Formula; Space group; Method; Remark; ΔEf [eV per atom]
SnSiAs2; No. 122; TPSS; -; 0.06
RbK4AuP2; R-3m; HSE; -; -0.39
AlRu3NbTi; No. 38; PET-MAD-S 1.6 (machine-learned potential); -; -0.72
SnB2O3F2; No. 157; SCAN+rVV10; -; -2.60
Ti3GeN2; P63/mmc; r²SCAN+SOC; -; -1.51
B3Al3P2Sb4; P3m1; r²SCAN; -; 0.24
TaZr2Se4Te2; No. 156; HSE06+D3(BJ); -; -1.13
Mg2SnRb2Te4; No. 12; MS0; -; -0.89
PbCa2Br6; No. 12; r²SCAN+D3(BJ); -; -2.08
ZnSr3O4; No. 121; r²SCAN; -; -2.51
MoVTi2C4; No. 160; WC; doubtful: it includes the strain energy of another functional's geometry; -0.64
HfSnS4; Pnc2; MS-B86bl; -; -0.75